Simulation summary

Q: What does harmonic transition-state theory on r²SCAN+rVV10//rev-vdW-DF2 give for dissociation of adsorbed cyclo[C(CH$_2$CH$_3$)(O)CHCHCHCHCH] into cyclo[C(CH$_2$CH$_3$)(O)CCHCHCHCH]* and H* on Mo(321) (remark: the same calculation in rev-vdW-DF2 missed its lab check on barriers)?
A: The log10 of the forward rate constant in s⁻¹ (200 °C) is 4.6, the log10 of the forward rate constant in s⁻¹ (300 °C) is 6.1, the log10 of the forward rate constant in s⁻¹ (400 °C) is 7.2 and the log10 of the backward rate constant in s⁻¹ (300 °C, per site at unit coverages) is 2.1.

Q: What does harmonic transition-state theory on r²SCAN+rVV10//rev-vdW-DF2 give for the reaction Ru(C6H6)(chd)* → Ru(cyclo[CCHCHCHCHCH])(chd)* + H* on Ru(0001) precovered with 5.0 O per nm² (1.59 nm² cell, chd: 1,3-cyclohexadiene) (remark: the same calculation in rev-vdW-DF2 missed its lab check on clean surfaces' barriers; may be too fast, as any rise to the separated fragments isn't counted)?
A: The log10 of the forward rate constant in s⁻¹ (200 °C) is 7.7, the log10 of the forward rate constant in s⁻¹ (300 °C) is 8.6 and the log10 of the forward rate constant in s⁻¹ (400 °C) is 9.3.

Task: estimate the harmonic transition-state theory on r²SCAN+rVV10//rev-vdW-DF2 result for the reaction CH4* → CH3* + H* on Al/Ni-terminated NiAl(110) precovered with 8.5 CH3 per nm² (lateral cell area: 0.94 nm²) (remark: the same calculation in rev-vdW-DF2 missed its lab check on clean surfaces' barriers; the barrier may be too high, as the path starts above the reactants' lowest state).
Answer: log10 of the forward rate constant in s⁻¹ (200 °C) -13.4, log10 of the forward rate constant in s⁻¹ (300 °C) -9.4, log10 of the forward rate constant in s⁻¹ (400 °C) -6.5, log10 of the backward rate constant in s⁻¹ (300 °C, per site at unit coverages) 6.5 and log10 of the reaction probability per collision from the gas (300 °C, if the layer doesn't block it) -21.0

Task: estimate the harmonic transition-state theory on RPBE//rev-vdW-DF2 result for the reaction Co(Me-amd)* + H* → Co* + HMe-amd* on Co(0001) (HMe-amd: N,N'-dimethylacetamidine, Me-amd: N,N'-dimethylacetamidinate) (remark: the saddle is only one stage's, and another may be higher; DFT didn't follow the whole path).
Answer: log10 of the forward rate constant in s⁻¹ (200 °C, per site at unit coverages) -6.8, log10 of the forward rate constant in s⁻¹ (300 °C, per site at unit coverages) -3.3, log10 of the forward rate constant in s⁻¹ (400 °C, per site at unit coverages) -0.8 and log10 of the backward rate constant in s⁻¹ (300 °C, per site at unit coverages) 3.0

Q: What does harmonic transition-state theory on r²SCAN+rVV10//rev-vdW-DF2 give for CH$_2$OH* dissociation to CHOH* and H* on the Mo/N termination of β-Mo$_2$N(001) (remark: the same calculation in rev-vdW-DF2 missed its lab check on barriers; the program warned about an electronic state)?
A: The log10 of the forward rate constant in s⁻¹ (200 °C) is 6.3, the log10 of the forward rate constant in s⁻¹ (300 °C) is 7.5, the log10 of the forward rate constant in s⁻¹ (400 °C) is 8.3 and the log10 of the backward rate constant in s⁻¹ (300 °C, per site at unit coverages) is 6.9.

Q: What does harmonic transition-state theory on optB88-vdW//rev-vdW-DF2 give for the reaction CH3C(C)CH2* → CH3C(C)CH* + H* on Ir(111) (remark: the same calculation in rev-vdW-DF2 missed its lab check on barriers)?
A: The log10 of the forward rate constant in s⁻¹ (200 °C) is 5.9, the log10 of the forward rate constant in s⁻¹ (300 °C) is 7.2, the log10 of the forward rate constant in s⁻¹ (400 °C) is 8.1 and the log10 of the backward rate constant in s⁻¹ (300 °C, per site at unit coverages) is 7.2.

Q: What does harmonic transition-state theory on optB88-vdW//rev-vdW-DF2 give for the reaction cyclo[C(CH$_2$CH$_3$)CH$_2$CH$_2$CH$_2$CH$_2$]* → cyclo[C(CH$_2$CH$_3$)CH$_2$CH$_2$CH$_2$CH]* + H* on Al-terminated RuAl(100) (remark: the same calculation in rev-vdW-DF2 missed its lab check on barriers)?
A: The log10 of the forward rate constant in s⁻¹ (200 °C) is 3.1, the log10 of the forward rate constant in s⁻¹ (300 °C) is 4.9, the log10 of the forward rate constant in s⁻¹ (400 °C) is 6.2 and the log10 of the backward rate constant in s⁻¹ (300 °C, per site at unit coverages) is 4.8.

Task: estimate the harmonic transition-state theory on optB88-vdW//rev-vdW-DF2 result for *CH$_3$CC → *CH$_2$CC + *H on the Al/Ir-terminated IrAl(110) facet (remark: the same calculation in rev-vdW-DF2 missed its lab check on barriers).
Answer: log10 of the forward rate constant in s⁻¹ (200 °C) 3.2, log10 of the forward rate constant in s⁻¹ (300 °C) 4.9, log10 of the forward rate constant in s⁻¹ (400 °C) 6.1 and log10 of the backward rate constant in s⁻¹ (300 °C, per site at unit coverages) 5.4

Q: What does harmonic transition-state theory on optB88-vdW//rev-vdW-DF2 give for the elementary step SiCl$_2$N(C(CH$_3$)(NCH$_3$))(CH$_3$)* → SiClN(C(CH$_3$)(NCH$_3$))(CH$_3$)* + Cl* on CoSi(100) with mixed Co/Si termination (remark: the same calculation in rev-vdW-DF2 missed its lab check on barriers)?
A: The log10 of the forward rate constant in s⁻¹ (200 °C) is 5.7, the log10 of the forward rate constant in s⁻¹ (300 °C) is 7.1, the log10 of the forward rate constant in s⁻¹ (400 °C) is 8.0 and the log10 of the backward rate constant in s⁻¹ (300 °C, per site at unit coverages) is 11.4.

Task: estimate the harmonic transition-state theory on RPBE//rev-vdW-DF2 result for N(CH$_3$)$_2$(ads) → CH$_3$NCH$_2$(ads) + H(ads) on Al-terminated Al$_3$Ti(110).
Answer: log10 of the forward rate constant in s⁻¹ (200 °C) -1.1, log10 of the forward rate constant in s⁻¹ (300 °C) 1.3, log10 of the forward rate constant in s⁻¹ (400 °C) 3.1 and log10 of the backward rate constant in s⁻¹ (300 °C, per site at unit coverages) 10.7

Q: What does harmonic transition-state theory on RPBE//rev-vdW-DF2 give for the reaction cyclo[CH2CH2CH2CHCH]* → cyclo[CH2CH2CHCHCH]* + H* on Si-terminated TiSi(210) (axes b < c < a)?
A: The log10 of the forward rate constant in s⁻¹ (200 °C) is 2.2, the log10 of the forward rate constant in s⁻¹ (300 °C) is 3.9, the log10 of the forward rate constant in s⁻¹ (400 °C) is 5.2, the log10 of the backward rate constant in s⁻¹ (300 °C, per site at unit coverages) is 9.6 and the log10 of the reaction probability per collision from the gas (300 °C) is -14.0.

Task: estimate the harmonic transition-state theory on RPBE//rev-vdW-DF2 result for hydrogen transfer from adsorbed (CH$_3$)$_3$CNH$_2$ to the Si-terminated (10$\bar{1}$1) surface of hexagonal MoSi$_2$ to form adsorbed (CH$_3$)$_3$CNH.
Answer: log10 of the forward rate constant in s⁻¹ (200 °C) 3.5, log10 of the forward rate constant in s⁻¹ (300 °C) 5.2, log10 of the forward rate constant in s⁻¹ (400 °C) 6.3, log10 of the backward rate constant in s⁻¹ (300 °C, per site at unit coverages) 2.3 and log10 of the reaction probability per collision from the gas (300 °C) -10.7